When the (011) surface of Hf3BN (space group Pnma) is calculated with r²SCAN, the work function is 3.78 eV.
We ran r²SCAN on a (105) slab of V₂Ru (space group I4/mmm, no. 139) and found that its work function is 4.12 eV.
We ran r2SCAN+rVV10 on a (101) slab of trinickel boride (Ni₃B) (space group Pnma, no. 62) (nonmagnetic calculation) and found that its work function is 4.80 eV.
When the (101) surface of RuN2 (space group Pnnm) is calculated with r²SCAN, the work function is 3.90 eV.
When a (130) slab of AcCuAs₂ (space group Imm2, no. 44) is calculated with r2SCAN+rVV10, the work function is 3.55 eV.
When the (11-20) surface of Rh5Cu3Ga11 (space group R3m) is calculated with r²SCAN, the work function is 4.72 eV.
When a (0001) slab of Ti₃C (space group P3̄m1, no. 164) is calculated with GGA-PBEsol, the work function is 4.62 eV.
When a (202̄5) slab of Zr₂Fe₃Pd (space group R3̄m, no. 166) is calculated with r²SCAN, the work function is 3.81 eV.
When a (112) slab of trititanium aluminide (Ti₃Al) (space group I4/mmm, no. 139) is calculated with r²SCAN, the work function is 4.34 eV.
We ran r2SCAN+D4 on the (001) surface of Ta4SeS (space group P4/nmm) and found that its work function is 3.70 eV.
When a (111) slab of LaOs₂B₂ (space group Fddd, no. 70) is calculated with r2SCAN+rVV10, the work function is 3.07 eV.
We ran r²SCAN on a (132) slab of ScTi₃Ru₆Si₂ (space group Immm, no. 71) and found that its work function is 4.28 eV.
When a (001) slab of BaNb₂O₃ (space group I4/mmm, no. 139) is calculated with r²SCAN, the work function is 1.95 eV.
When a (112) slab of VFeRuAl (space group P4/nmm, no. 129) (nonmagnetic calculation) is calculated with r²SCAN, the work function is 4.72 eV.
When a (210) slab of HfCoP (space group Pnma, no. 62) (nonmagnetic calculation) is calculated with r²SCAN, the work function is 4.02 eV.
We ran r2SCAN+rVV10 on a (0001) slab of calcium-intercalated graphite (CaC₆) and found that its work function is 3.18 eV.
When a (110) slab of Nb₂Re (space group I4/mmm, no. 139) is calculated with r²SCAN, the work function is 4.43 eV.
When a (310) slab of Nb₃Al₂C (space group P4₁32, no. 213) is calculated with r²SCAN, the work function is 4.13 eV.
We ran r²SCAN on a (112) slab of W₅Si₆ (space group I4/mmm, no. 139) and found that its work function is 4.68 eV.
We ran r²SCAN on the (001) surface of Li2Ni2Ga3 (space group C2/m) (no spin) and found that its work function is 3.38 eV.
We ran r²SCAN on a (112̄3) slab of manganese monogermanide (MnGe) (space group P6₃/mmc, no. 194) and found that its work function is 4.27 eV.
When a (001) slab of Ir₈B₈I (space group C2/m, no. 12) is calculated with r²SCAN, the work function is 5.65 eV.
We ran r²SCAN on a (100) slab of Zr₅Ge₂ (space group C2/c, no. 15) and found that its work function is 3.43 eV.
We ran r2SCAN+rVV10 on the (170) surface of Mg3In4 (space group Cmmm) and found that its work function is 3.85 eV.
We ran r²SCAN on the (112) surface of HfNiP (space group Pnma) (no spin) and found that its work function is 4.19 eV.
We ran r²SCAN on a (100) slab of Y₃Pt₄Al₇ (space group C2/m, no. 12) and found that its work function is 3.50 eV.
When a (103) slab of ThCr2Si2-type LuIr₂Si₂ is calculated with r²SCAN, the work function is 4.49 eV.
When a (001) slab of MgRh₃Ge₂ (space group Pnma, no. 62) is calculated with r²SCAN, the work function is 4.27 eV.
We ran r2SCAN+rVV10 on a (0001) slab of TiNb₃S₆ (space group P6₃22, no. 182) and found that its work function is 3.22 eV.
We ran r²SCAN on a (0001) slab of CoMoN₂ (space group P6₃/mmc, no. 194) and found that its work function is 3.61 eV.
When a (010) slab of TaW₂Co₂NiB₃ (space group P2₁/c, no. 14) (nonmagnetic calculation) is calculated with DFT-LDA, the work function is 4.95 eV.
We ran r2SCAN+rVV10 on a (101̄) slab of TiV₅C₃ (space group C2/m, no. 12) and found that its work function is 3.45 eV.